First-principles data

| crystal | symmetry | case | theory | remark | cubic forces at classical thermal displacements percent of harmonic | four phonon percent of heat carrying phonons scattering | tunnelling percent of conductivity |
|---|---|---|---|---|---|---|---|
| NiS₆F₂ | C2/m, #12 | T = 300 K | r2SCAN+rVV10 | - | 16 | 32 | 12 |
| PtSeS | C2/m, #12 | T = 300 K | r2SCAN+rVV10 | - | 13 | 5 | 0.00 |
| Heusler Ru₂TiSn | Fm-3m, #225 | T = 300 K | r²SCAN | - | 12 | 5 | 1 |
| MgNiSi₂O₆ | C2/c, #15 | T = 300 K | r2SCAN+U | - | 13 | 5 | 4 |
| hexagonal Sb₂Te | P-3m1, #164 | T = 600 K | r2SCAN+rVV10 | Its ground state's k-mesh showed a gap that its calculated bands lack, so these runs had an insulator's smearing and k-points, and their numbers may be far off | 27 | 24 | 17 |
| NaGe2VO6 | C2/c | at 300 K | r2SCAN+U | - | 16 | 11 | 12 |
| Na₅MnO₄ | Pmn2₁, #31 | T = 300 K | r2SCAN+U | - | 23 | 15 | 28 |
| MnTaO₄ | C2/m, #12 | T = 600 K | r2SCAN+U | - | 20 | 11 | 17 |
| Co | P4132 | at 300 K | r²SCAN | - | 16 | 26 | 51 |
| CoGaCrO4 | P4122 | at 300 K | r2SCAN+U | - | 15 | 4 | 2 |
| L12 FePd₃ | - | T = 300 K | r²SCAN | - | 18 | 9 | 5 |
| PtSe₂F | P-1, #2 | T = 300 K | r2SCAN+rVV10 | - | 16 | 16 | 3 |
| SrZnCoF₆ | P-31c, #163 | T = 300 K | r2SCAN+U | - | 25 | 11 | 13 |
| YAgSeS | P21 | at 300 K | r²SCAN | - | 22 | 16 | 12 |
| Ag₂MnSnTe₄ | I-42m, #121 | T = 300 K | r2SCAN+rVV10 | - | 24 | 33 | 10 |
| magnesium iron hydride | Fm-3m, #225 | T = 300 K | r²SCAN | - | 18 | 16 | 7 |
| AuSbTe | C2/c, #15 | T = 600 K | r2SCAN+rVV10 | - | 29 | 20 | 8 |
| SrCo₆O₁₁ | P6₃/mmc, #194 | T = 600 K | r2SCAN+U | - | 17 | 10 | 12 |
| SrGeSeO₆ | P312, #149 | T = 600 K | r²SCAN | - | 16 | 9 | 7 |
| RuAsTe | P21/c | at 300 K | r²SCAN | - | 11 | 3 | 0.00 |
| Ni₂ScSbO₆ | R3, #146 | T = 300 K | r2SCAN+U | - | 14 | 3 | 2 |
| TlBS₂ | R-3m, #166 | T = 300 K | r²SCAN | - | 16 | 19 | 28 |
| CuFe₂InSe₄ | I-42m, #121 | T = 300 K | r²SCAN | - | 23 | 18 | 2 |
| PrSF | P4/nmm, #129 | T = 300 K | r²SCAN | - | 15 | 4 | 3 |